Simulation summary

At the HSE06 level, LaZnON in No. 160 shows a magnetic moment of 0.00 μB per atom.
At the r²SCAN level, WSi$_{12}$P$_6$ in No. 148 shows a shear modulus of 30 GPa and a Young's modulus of 79 GPa.
At the HSE06 level, LaAgO$_2$ in No. 13 (wavelength: 193) shows a refractive index at 193 nm on HSE06's bands of 2.04 and a birefringence at 193 nm on HSE06's bands of 0.371.
According to r2SCAN+rVV10, LaMnTe$_4$ in No. 129 has a contrast of the reflectance between polarisations at 633 nm of 21 points.
At the LDA level, CaDy$_3$Ni$_6$P$_6$O$_2$ in No. 99 shows a volume of 13.6 Å³ per atom.
According to r²SCAN, LiCoPd$_2$Be$_{14}$ in No. 156 (spin-orbit: if heavy) has a phonon-limited resistivity at 300 K along the best direction in r2SCAN, with any correction for spin-orbit coupling of 15.30 μΩ cm, a ratio of the highest to the lowest resistivity by direction in r2SCAN, with any correction for spin-orbit coupling of 1.62, a phonon-limited resistivity at 77 K by Ziman's formula in r2SCAN, with any correction for spin-orbit coupling of 0.88 μΩ cm, a rise of the phonon-limited resistivity with temperature at 300 K of 0.504 % per K, a Drude lifetime of the electrons at 300 K in r2SCAN, with any correction for spin-orbit coupling of 17.7 fs and a plasma energy in r2SCAN, with any correction for spin-orbit coupling of 3.96 eV.
At the r²SCAN level, Li$_2$PdGa in No. 216 shows a density of 5.71 g/cm³, an energy above competing phases of -22 meV/atom, a cohesive energy of 3.06 eV/atom and a states at Fermi level of 0.34 per eV per atom.
According to r²SCAN, the (111) surface of CuMnS2 in I-42d has a surface energy of 0.60 J/m².
At the r²SCAN level, Nd$_{14}$Cu$_2$P$_6$S$_7$ in No. 194 shows a formation energy of -1.93 eV per atom.
At the isotropic Eliashberg theory in r2SCAN level, ScZr$_2$ in No. 63 (spin-orbit: if heavy) shows a superconducting temperature by isotropic Eliashberg theory of 6.2 K.
According to r²SCAN, CaPr$_2$YZn$_2$ in No. 123 (remark: 4f moments left out) has a largest atomic moment of 0.24 μB, a magnetisation of 0.00 T, a size of the spin polarisation at Fermi level of 0.00 % and a lead of parallel spins over the best other order of -8 meV per magnetic atom.
According to PBEsol, Sc2GaGeO2 in P4/mmm has a shear modulus of 35 GPa and a Young's modulus of 93 GPa.
At the time-dependent r2SCAN level, CeAl in No. 221 shows a main peak of electron energy loss by TDDFT of 13.5 eV.
At the rev-vdW-DF2 level, Sb$_2$TeSe$_2$ in No. 160 shows a density of 6.06 g/cm³ and an energy above competing phases of -2 meV/atom.
According to HSE06, RaPrCuS$_3$ in No. 62 (remark: 4f levels left out) has a computed band gap of 1.29 eV.
According to r²SCAN, HfTa$_2$ReOsB$_2$ in No. 38 has a bulk modulus of 285 GPa.